Computed values

1. wurtzite ZnO in P63mc, Re on Zn's site, charge +3, spin 1, about C3v symmetry, nucleus: Zn with 4 O at 1.90 to 2.23 Å, 3.11 Å from the atom with the most spin, mean of 3 alike: r2SCAN on HSE06 geometries quadrupole coupling eQVzz/h of ⁶⁷Zn 43.5 MHz, net spin on the atom (in its Voronoi cell) 0.012 electrons